First-principles data

formula	case	theory	¹⁷O principal hyperfine coupling constant (smallest in magnitude) [MHz]	principal component of A(¹⁷O) with the second-largest magnitude [MHz]	principal component of A(¹⁷O) with the largest absolute value [MHz]	core correction A_1c to the ¹⁷O Fermi-contact hyperfine coupling [MHz]
monoclinic HfO2	Si incorporated on the Hf sublattice, charge -1, spin 1/2, about C1 symmetry, nucleus: O with 3 Hf at 2.07 to 2.13 Å, 2.76 Å from the atom with the most spin	HSE06	-40.7	-40.9	-54.9	2.98